Simulation summary

| compound | symmetry | method | field gradient Vzz (Ge) [×10²¹ V/m²] | field gradient's asymmetry (Ge) | quadrupole coupling size (Ge) [MHz] | highest NQR line (Ge) [MHz] |
|---|---|---|---|---|---|---|
| YNiGe | Pnma, No. 62 | r2SCAN meta-GGA | 6.63 | 0.29 | 31.4 | 5.20 |